Computed values

BaAg2 (P6/mmm, #191) / r²SCAN / magnetization M: 0.00 μ_B/atom
Sr2Pb5O12 (C2/m) / r2SCAN+rVV10 / ΔHf: -1.45 eV per atom
LaRhIn2 (Cmcm, #63) / r²SCAN / magnetization M: 0.00 μ_B/atom
K2Cu9S6 (Amm2, #38) / r²SCAN / cell volume per atom: 17.5 Å³ per atom
CoNi2Al3 (P-3m1, #164) / r²SCAN / cell volume per atom: 11.7 Å³ per atom
Si: silicon with 1 C and 3 O added, and 1 Si removed, structure 8d5508 / r²SCAN / energy difference ΔE with respect to the starting configuration: -1.14 eV
barium zinc oxide (P3121, #152), (11-22) face / r2SCAN+rVV10 / specific surface energy: 1.09 J/m2
ordered W0.5Mo0.5O3 (P-1, #2) / r2SCAN+rVV10 / calculated bandgap energy: 1.95 eV